1. Nb6Mo5Mn intermetallic (No. 71), (001)-oriented surface, 13.4 Å slab: HSE06 (remark: doubtful: it includes the strain energy of another functional's geometry) surface energy σ 2.90 J/m2
2. Ag2Al (C2/c), (100) surface, 7.1 Å film: PET-MAD-S 1.6 (machine-learned potential) surface energy σ 1.12 J/m2
3. AlB2-type ZrB2 (P6/mmm), (10-11) surface, 10.8 Å film: HSE06 (remark: doubtful: it includes the strain energy of another functional's geometry) surface energy σ 3.13 J/m2
4. V2Mn3CoSi2 (vanadium manganese cobalt silicide) (No. 160), (11-20)-oriented surface, 5.9 Å slab: PBEsol (remark: doubtful) surface energy σ 2.94 J/m2
5. Ga4NAs2Sb (No. 121), (100)-oriented surface, 11.0 Å slab: PBEsol surface energy σ 0.95 J/m2
6. SrAg5In (I-4m2), (100) surface, 7.2 Å film: HSEsol (remark: doubtful: it includes the strain energy of another functional's geometry) surface energy σ 0.89 J/m2
7. CaRhGeSi2 (I4mm), (100) surface, 6.2 Å film: PET-OMAD-S (machine-learned potential) surface energy σ 1.02 J/m2
8. BaIn2Te4 (barium indium telluride) (No. 97), (100)-oriented surface, 8.5 Å slab: PET-MAD-S 1.6 (machine-learned potential) surface energy σ 0.19 J/m2
9. PdNiIn3 intermetallic (No. 164), (11-20)-oriented surface, 4.4 Å slab: PBEsol surface energy σ 1.01 J/m2
10. GaSn2Sb (gallium tin antimonide) (No. 122), (110)-oriented surface, 11.2 Å slab: vdW-DF-cx (remark: doubtful: it includes the strain energy of another functional's geometry) surface energy σ 0.67 J/m2
11. NbPt6Ni2 intermetallic (No. 12), (100)-oriented surface, 16.5 Å slab: HSE12s (remark: doubtful: it includes the strain energy of another functional's geometry) surface energy σ 1.77 J/m2
12. RuCrP2 (ruthenium chromium phosphide) (No. 26), (110)-oriented surface, 8.1 Å slab: r2SCAN surface energy σ 0.94 J/m2